- PtLi3NaO4 in No. 1: WC (remark: doubtful: it includes the strain energy of another functional's geometry) E − E(Cm order, 58% unlike pairs) 67.05 meV/atom